Computed values

At the ωB97X-D3(BJ) level, gaseous HfCpH⁺ (doublet, cation of: (cyclopentadienyl)hydridohafnium) shows a zero point energy (ZPE) of 2.467 eV.

According to PBE0-D3(BJ)//ωB97X-D3(BJ), gaseous In(NHMe) (name: (methylamido)indium) (remark: not checked against measurements; more diffuse functions might bind the anion more) has an adiabatic electron affinity (AEA) of 0.18 eV and a first VDE of the corresponding monoanion of 0.17 eV.

At the transition-state theory on rev-vdW-DF2//r2SCAN+rVV10 level, the reaction MoCl5 → MoCl4* + Cl* at a full inhibitor layer of benzotriazole (bound by benzotriazole + OH* → C6H4N3* + H2O; 3.6 per nm²), less one molecule per cell, on amorphous Al2O3 with 7.2 OH per nm² (1.11 nm² cell, gas at 10 Pa) (remark: not checked against measurements; a product has no bond to the surface, and might desorb; an unconfirmed saddle; one patch of a glass that a learned potential made; other bonds change too; the slab has a lower form; with estimated vibrations) shows a log10 k$_{r}$ (reverse reaction, k$_{r}$ in s⁻¹) at 400 °C of 1.6.

According to r2SCAN+rVV10, 4-atom Ti nucleus on a W(110) substrate (lowest flat-lying form) has a d$_{min}$(Ti-Ti) in the cluster of 2.83 Å, a nearest-neighbor distance to a surface W atom of 2.58 Å, a sum of the Bader charges of the cluster atoms of 2.70 e, a Σm_Hirshfeld over the cluster atoms (spin only) of 0.0 Bohr magnetons and an energy to detach the cluster from the support with its shape held frozen (positive if bound) of 16.00 eV.

According to rev-vdW-DF2//r2SCAN+rVV10, SiHMe3 adsorbed on hydroxylated hexagonal La2O3(0001), with 10.0 OH per nm² (coverage 0.83 per nm², intact) (remark: not checked against measurements; one of several forms of this termination; the surface is metastable, as it has a lower form) has an adsorbate binding energy E$_{b}$ (more negative = stronger binding) of -0.42 eV.

At the LC-ωPBE-D3(BJ)/SMD//B3LYP-D4 level, the Si-N cleavage reaction in silicon nitride wet etching by aqueous OH⁻ (model cluster Si(NH$_{2}$)F$_{2}$-NHSiH$_{3}$) (3 further explicit waters, etchant at 1 mol/L, associative path) (remark: this method missed its lab check) shows a ΔG(separated reactants → product complex) at 25 °C of -58.6 kJ/mol.

According to transition-state theory on optB88-vdW//r2SCAN+rVV10 (no better than guessing on published processes), the initial uptake of WCl5 after the inhibitor aniline (100 Pa; a layer with a one-molecule gap in each cell wherever it stays) on uncovered W(110) vs. NH$_{2}$/NH-terminated amorphous Si$_{3}$N$_{4}$ (4.3 and 4.3 per nm² respectively) (precursor at 10 Pa) (remark: r2SCAN+rVV10 missed its lab check on sticking probabilities; first steps on ideal surfaces, not a film's selectivity; one patch of a glass that a learned potential made; the slab has a lower form; this approach missed its lab check on selectivity; uptake on W(110) may be too high) has a base-10 logarithm of the uptake rate on W(110) relative to Si$_{3}$N$_{4}$ at 250 °C of 0.0, a base-10 logarithm of the uptake rate on W(110) relative to Si$_{3}$N$_{4}$ at 400 °C of 0.0 and a base-10 logarithm of the uptake rate on W(110) relative to Si$_{3}$N$_{4}$ at 550 °C of 0.0.

At the HSE06 on r2SCAN+rVV10 geometries level, Zr-for-Ti substitution at the (110) 180° domain wall of tetragonal PbTiO$_{3}$ (with a and b clamped to SrTiO3, charge 0, defect at (0.5, 0.5, 0.5) of the non-polar parent's cell, one defect per 91 Å² of wall) (remark: not checked against measurements) shows an E$_{bind}$ (defect–wall, positive when attractive) of 0.105 eV and an absolute value of the defect energy difference between the two domains of 0.000 eV.